First-principles data

crystal; system; functional; remark; result
Th at the Ir(111)/α-Al2O3(0001) coincidence interface with Al-terminated α-Al2O3; most favorable segregation site, 1 solute per 0.77 nm², supercell with 3:1 surface cells, rotation angle 30°, in-plane strains in Al2O3 of -1.1% and -1.1%; r²SCAN; an idealized interface, with no sites tried inside the Al2O3; "minimum Th-O distance from the solute 2.23 Å; minimum Th-Ir distance from the solute 2.73 Å; minimum Th-Al distance from the solute 2.85 Å; Th solute charge from Bader analysis 1.97 e; Voronoi atomic volume of segregated Th 16.8 Å3"
clean Ru(0001); "reaction Ru(EtCp)2 → C14H17Ru* + H* (by C-H scission; Ru(EtCp)2 = bis(ethylcyclopentadienyl)ruthenium) at a full inhibitor layer of trimethylamine (bound by NMe3 → C3H8N* + ½ H2; 3.2 per nm²), 1.57 nm² slab cell, gas phase at 10 Pa"; transition-state theory on optB88-vdW//r2SCAN+rVV10; "not checked against measurements; an unconfirmed saddle; assumes that the H is carried off; with estimated vibrations"; "base-10 logarithm of the per-site net rate in s⁻¹ at 150 °C, assuming no competing reactions -3.8; base-10 logarithm of the per-site net rate in s⁻¹ at 250 °C, assuming no competing reactions -3.4; base-10 logarithm of the per-site net rate in s⁻¹ at 350 °C, assuming no competing reactions -3.1"
polar Pca2₁ orthorhombic HfO2; (011) film, biaxial in-plane strain of -3%; r2SCAN+rVV10; not checked against measurements; "average low-frequency dielectric constant at constant strain 19.9; out-of-plane static dielectric constant at fixed strain 21.8; mean high-frequency relative permittivity 4.76; ε_aa(0) at fixed strain, a being the long axis 17.0; strain-clamped static dielectric constant ε_bb 21.8; static relative permittivity ε_r along the polar c-axis at constant strain 20.9"
gas-phase reaction MoOCl4 + H2 → Mo(O)HCl3 + HCl; -; transition-state theory on ωB97M-V//PBE0-D3(BJ); not checked against measurements; "log10 of the pseudo-first-order rate constant in s⁻¹ at 100 Pa of co-reactant and 200 °C -10.9; log10 of the pseudo-first-order rate constant in s⁻¹ at 100 Pa of co-reactant and 300 °C -8.3; log10 of the pseudo-first-order rate constant in s⁻¹ at 100 Pa of co-reactant and 400 °C -6.5"